First-principles data

Ta (Im-3m), unsupported nanowire of diameter 1.52 nm with its axis along [100], made, 33 atoms per repeat, 300 K, current along the wire | PBEsol on rescaled r2SCAN geometries (remark: not checked against measurements; a slightly lower magnetic state may exist) | ballistic conductance Gb 26.6 G₀ | area-normalized ballistic conductance 1.16 ×10¹⁵ S/m² | ballistic conductance per unit area relative to bulk 0.628 | fraction of bulk conductivity at the same constant scattering time 0.405
AlPt (P213), unsupported nanowire of diameter 0.61 nm with its axis along [110], made, 14 atoms per repeat, as Al7Pt7, 300 K, current along the wire | RPBE on rescaled r2SCAN geometries (remark: not checked against measurements; partly reconstructed from the ideal cut) | ballistic conductance Gb 2.45 G₀ | area-normalized ballistic conductance 0.628 ×10¹⁵ S/m² | ballistic conductance per unit area relative to bulk 2.78 | fraction of bulk conductivity at the same constant scattering time 2.76
CoSi2 (Fm-3m), free-standing 0.46 nm diameter [110] nanowire, 5 atoms per repeat, as Co2Si3, 300 K, current along the wire | r2SCAN (remark: not checked against measurements; magnetic here, unlike the bulk, perhaps spuriously; functionals differ widely on its moments; a lower magnetic state may have been missed) | ballistic conductance Gb 3.09 G₀ | area-normalized ballistic conductance 1.44 ×10¹⁵ S/m² | ballistic conductance per unit area relative to bulk 1.80 | fraction of bulk conductivity at the same constant scattering time 1.56 | majority-spin fraction of the ballistic conductance 40 %
NiAl (Pm-3m), free-standing 0.61 nm diameter [110] nanowire, 10 atoms per repeat, as Al5Ni5, 300 K, current along the wire | r2SCAN (remark: not checked against measurements; magnetic here, unlike the bulk, perhaps spuriously; functionals differ widely on its moments; its moments gain little, and may vanish with more k-points) | ballistic conductance Gb with EF shifted by -0.2 eV 3.60 G₀ | ballistic conductance Gb with EF shifted by -0.1 eV 4.08 G₀ | ballistic conductance Gb with EF shifted by +0.1 eV 3.65 G₀ | ballistic conductance Gb with EF shifted by +0.2 eV 4.38 G₀